1. MgMoSe₄ (space group C2/c, No. 15), (010) plane strained biaxially by -3%: HSE03 calculated band-gap energy 0.00 eV
2. CaPtN (space group P4₂/mmc, No. 131), (110) plane strained biaxially by +1.5%: DFT (PBEsol) volume 16.7 Å³ per atom